First-principles data

Sr2Pt2Sb [C2/c]; r²SCAN+rVV10; minimum platinum–antimony bond distance d_min: 2.72 Å; minimum strontium–platinum bond distance d_min: 3.15 Å
tetragonal Sr2Cu4AuAs3 [No. 115]; r²SCAN; minimum copper–arsenic bond distance d_min: 2.39 Å; minimum copper–gold bond distance d_min: 2.54 Å; minimum strontium–arsenic bond distance d_min: 3.26 Å
tetragonal Sr2IrPd3As4 [No. 115]; r²SCAN; minimum palladium–arsenic bond distance d_min: 2.53 Å; minimum iridium–arsenic bond distance d_min: 2.54 Å; minimum strontium–arsenic bond distance d_min: 3.32 Å
hexagonal Hf3Ir2Zn3 [No. 189]; r²SCAN; minimum hafnium–iridium bond distance d_min: 2.69 Å; smallest zinc–zinc separation d_min: 2.73 Å